Compound & Space group & Case & Functional & Remark & Result \\
\hline
monoclinic Ga$_{2}$O$_{3}$ & - & V$_\text{O}$–Zn$_\text{Ga}$ pair & r²SCAN & - & metastable transition level above valence band (+1/0) 2.76 eV; metastable transition level above valence band (0/-1) 1.69 eV \\
monoclinic HfO$_{2}$ & #14 & F$_\text{O}$–Ca$_\text{Hf}$ pair & HSE & the host may rearrange around Ca_Hf–F_O(+1) & metastable transition level above valence band (+1/0) 1.20 eV; metastable transition level below conduction band (+1/0) 4.49 eV \\
ordered Hf$_{0.5}$Zr$_{0.5}$O$_{2}$ & #7 & Y$_\text{Hf}$–Ta$_\text{Hf}$ pair, long-range-ordered alloy & HSE & some electrons of Ta_Hf–Y_Hf(-4) may be the host's own & metastable transition level above valence band (-3/-4) 5.16 eV; metastable transition level below conduction band (-3/-4) 0.42 eV \\
sapphire (Al$_{2}$O$_{3}$) & - & O$_\text{i}$–La$_\text{Al}$ pair & r²SCAN & - & metastable transition level above valence band (0/-1) 3.81 eV; metastable transition level above valence band (-1/-2) 3.07 eV \\